{"compound": "BeZnO2", "space_group": "I-42d", "system": "(110) surface, 9.1 Å film", "method": "DFT-PBE", "E_vac − E_VBM [eV]": 6.31}
{"compound": "AlScLa2O6", "space_group": "R-3, No. 148", "method": "BLYP", "remark": "doubtful", "CBM effective mass [m_0]": 2.71}
{"compound": "12R-PbI2", "system": "ultrathin sheet, 3 layers", "method": "PBE+D3(BJ)", "E_vac − E_VBM [eV]": 6.15}
{"compound": "PtLi", "space_group": "P-6m2, No. 187", "system": "V_Li×, 36-atom cell", "method": "DFT-PBE", "remark": "doubtful", "N(E) within ~0.4 eV of EF [states/eV per atom]": 0.293}
{"compound": "BiOBr", "system": "Sn_Bi in a sheet, 1 in 8", "method": "DFT-PBE", "theoretical energy gap between occupied and unoccupied states [eV]": 0.413}
{"compound": "GaIn2As3", "space_group": "P3m1, No. 156", "system": "(11-20) slab, 4.3 Å film", "method": "r²SCAN+D3(BJ)", "theoretical minimum direct band gap [eV]": 1.977}
{"compound": "PdTiSi2", "space_group": "Pmc2_1, No. 26", "system": "(010) slab, 9.5 Å film", "method": "DFT-PBEsol", "N(E) within ~0.2 eV of EF [states/eV per atom]": 0.555}
{"compound": "L12-ordered CuAu3", "system": "Zn_Cu, 1 in 8", "method": "DFT-r2SCAN", "substitution energy [eV]": -0.44}
{"compound": "1T-FeCl2", "system": "ultrathin sheet, 2 layers", "method": "rev-vdW-DF2", "mean nearest-neighbour (NN) spacing [Å]": 2.449, "thickness d from the bottommost to the topmost atom [Å]": 8.703, "average interlayer distance d [Å]": 5.879}
{"compound": "PdAs2", "space_group": "C2/c, No. 15", "system": "(001) slab, 13.3 Å film", "method": "DFT-PBE", "remark": "doubtful: it includes the strain energy of another functional's geometry", "surface energy per unit area [J/m²]": 1.14}
{"compound": "Hf2SiGeO8", "space_group": "P-4m2, No. 115", "method": "r²SCAN0", "remark": "doubtful: it includes the strain energy of another functional's geometry", "mixing enthalpy with respect to F-43m HfSiO4 and F-43m HfGeO4 [meV/atom]": 1.975}
{"compound": "TiTa2C3", "space_group": "P-3m1, No. 164", "system": "V_Ta×, 24-atom cell, from the pure elements", "method": "DFT-PBE", "formation energy [eV]": 5.20}
{"compound": "CrKS2", "space_group": "R-3m, No. 166", "system": "(11-20) slab, 5.4 Å film", "method": "DFT-r2SCAN", "electron affinity [eV]": 3.21}
{"compound": "GeSi2N4", "space_group": "P2_1/m, No. 11", "system": "V_N× (site 1 of 4), 28-atom cell", "method": "DFT-PBEsol", "average outward movement of the atoms coordinating the defect site [Å]": -0.100, "maximum atomic displacement in the host lattice [Å]": 0.150}
{"compound": "ZrHfSr2O6", "space_group": "P4/mmm, No. 123", "method": "DFT-PBE", "second-order elastic constant C44 [GPa]": 77.87}
{"compound": "SnLi2N2", "space_group": "P-3m1, No. 164", "system": "(11-20) slab, 4.9 Å film", "method": "PBE+D3(BJ)", "theoretical band gap [eV]": 0.52}
{"compound": "TiHf3La4O14", "space_group": "R-3m, No. 166", "method": "DFT-PBE", "E_f [eV per atom]": -3.51}
{"compound": "ordered Ta3Ge0.5Si0.5", "space_group": "Pm-3, No. 200", "system": "As_Si, 1 in 4", "method": "MACE-MPA-0 (machine-learned potential)", "substitution energy [eV]": 0.54}
{"compound": "willemite-II Si3N4", "space_group": "I-43d, No. 220", "system": "O_N, 6.25% O", "method": "DFT-PBEsol", "remark": "doubtful", "total spin moment per cell [μ_B]": 0.281, "maximum site-projected spin moment [μ_B]": 0.011}
{"compound": "LaKC2O6", "space_group": "Pmn2_1, No. 31", "method": "DFT-PBEsol", "lattice parameter a [Å]": 5.114, "cell parameter along the b axis [Å]": 6.404, "c [Å]": 8.283, "theoretical density [g/cm3]": 3.648, "mean nearest-neighbour (NN) spacing [Å]": 1.551, "average nearest-neighbor distance around C (CN = 3) [Å]": 1.295}
{"compound": "B33 NiZr", "space_group": "Cmcm, No. 63", "system": "(001) slab, 6.1 Å film", "experimental value": "bulk NiZr (CrB type, Cmcm): band gap 0 eV (a metal, no gap)", "method": "revPBE", "theoretical band gap [eV]": 0.00}
{"compound": "ThGaSi", "space_group": "I-4m2", "system": "(100) surface, 8.3 Å film", "method": "r²SCAN+D3(BJ)-ATM", "vacuum work function [eV]": 3.87}
{"compound": "CaCoNiP2", "space_group": "I-4m2", "system": "(100) surface, 5.7 Å film", "method": "DFT-PBEsol", "mean nearest-neighbour (NN) spacing [Å]": 2.312, "slab thickness between the outermost nuclei [Å]": 4.101, "minimum nearest-neighbour distance [Å]": 2.137}
{"compound": "YCuAs2", "space_group": "P4/nmm", "system": "(100) surface, 3.9 Å film", "method": "DFT-PBEsol", "N(E) within ~0.2 eV of EF [states/eV per atom]": 0.265}
{"compound": "Zn3Se2S", "space_group": "Imm2, No. 44", "system": "Sb_Se, 10% Sb", "method": "DFT-PBE", "lattice parameter a [Å]": 3.991, "cell parameter along the b axis [Å]": 12.01, "c [Å]": 5.700, "average of the 4 shortest interatomic distances from the doping site [Å]": 2.584, "lattice volume change on a per-atom basis [%]": 1.583}
{"compound": "Ga2InPSb2", "space_group": "Imm2, No. 44", "system": "(010) slab, 6.4 Å film", "method": "PBE+D3", "remark": "doubtful: it includes the strain energy of another functional's geometry", "surface energy per unit area [J/m²]": 0.70}
{"compound": "Sn2Zn3MgO8", "space_group": "R-3m, No. 166", "method": "HSE06@PBE", "theoretical band gap [eV]": 2.39}
{"compound": "VTa2", "space_group": "I4/mmm, No. 139", "system": "(110) slab, 6.7 Å film", "method": "DFT-PBEsol", "surface energy per unit area [J/m²]": 2.61}
{"compound": "SnCdO3", "space_group": "C2/m, No. 12", "method": "PBE+D3", "remark": "doubtful: it includes the strain energy of another functional's geometry", "E_f [eV per atom]": -1.42}
{"compound": "NbTa2Si6", "system": "film, in (001) orientation,, about 13 Å thick ({0001} on the underlying hexagonal axes), with Hf for the outermost Ta", "method": "DFT-PBEsol", "vacuum work function [eV]": 3.57}
{"compound": "ZnTe", "space_group": "F-43m", "experimental value": "band gap 2.2 eV (sphalerite)", "method": "DFT-PBE", "theoretical maximum bandgap in the neighbourhood of the Fermi energy [eV]": 1.357, "theoretical energy gap between occupied and unoccupied states [eV]": 1.357}
{"compound": "WC-type VC", "system": "(11-20) slab, 9.8 Å film", "experimental value": "VC (Fm-3m): mean surface energy 1.35 J/m²", "method": "MACE-MPA-0 (machine-learned potential)", "surface energy per unit area [J/m²]": 3.08}